DFT results

Cl₆In₂NaY in R3 was studied in hybrid DFT (HSE06) (remark: without LO-TO splitting), where its highest Γ-point phonon frequency equals 268 cm^-1. BaCdSe₂ in P6₃/mmc was studied in MACE-MPA-0 (machine-learned potential) (remark: without LO-TO splitting), where its highest Γ-point phonon frequency equals 167 cm^-1. Within DFT (PBEsol), AlAs₆In₅ in P3m1 (remark: without LO-TO splitting) is found to have a highest Γ-point phonon frequency of 344 cm^-1. Cl₂Cs₂I₂Sn in I4/mmm (biaxial ε_∥ = +0.8%, (100) plane) was studied in PET-OMAD-S+D3(BJ) (machine-learned potential) (remark: without LO-TO splitting), where its highest Γ-point phonon frequency equals 118 cm^-1.